Calculated properties

HSE06 on r2SCAN geometries predicts that a Ga atom (bonded to 4 O at 1.84 to 1.88 Å) in amorphous Ga-Zn oxide (Ga:Zn = 5:1) (defect-free, quenched sample 2) (remark: such values missed their lab check; a learned potential made the glass; the sign means little, as η is near 1) has a quadrupole coupling C_Q of ⁷¹Ga of 14.5 MHz.